Fr2NaAsO4 in No. 11 by DFT-r2SCAN → E(VB) − E(VB−1) 0.00 eV
Ca3MgBr6Cl2 in No. 12 by r²SCAN+rVV10 → E(VB) − E(VB−1) 0.03 eV
Sr3MgV2O9 in No. 164 by DFT-r2SCAN → E(VB) − E(VB−1) 0.00 eV
Tl2TiI4Br2 in No. 12 by r²SCAN+rVV10 → E(VB) − E(VB−1) 0.14 eV
ZrC5H5Br3 in No. 2 by r²SCAN+rVV10 → E(VB) − E(VB−1) 0.21 eV
K2Cu2ThSe4 in No. 12 by r²SCAN+rVV10 → E(VB) − E(VB−1) 0.32 eV
K5CuSb2 in No. 166 by r²SCAN+rVV10 → E(VB) − E(VB−1) 0.00 eV
CaGeSe2 in P4/mmm by DFT-r2SCAN → E(VB) − E(VB−1) 1.58 eV
BiInAl2Se6 in C2/c by r²SCAN+rVV10 → E(VB) − E(VB−1) 0.19 eV
C17H15NO2S in No. 2 by r²SCAN+rVV10 → E(VB) − E(VB−1) 0.11 eV
Li7H5O in No. 63 by DFT-r2SCAN → E(VB) − E(VB−1) 0.00 eV
KLiBaBr4 in No. 11 by r²SCAN+rVV10 → E(VB) − E(VB−1) 0.00 eV
In2S3 in No. 109 by r²SCAN+rVV10 → E(VB) − E(VB−1) 0.00 eV
K2NaScBr6 in No. 14 by r²SCAN+rVV10 → E(VB) − E(VB−1) 0.00 eV
Cs6HBr2Cl3 in No. 12 by r²SCAN+rVV10 → E(VB) − E(VB−1) 1.87 eV
Pb2GeS4 in P21/c by r²SCAN+rVV10 → E(VB) − E(VB−1) 0.14 eV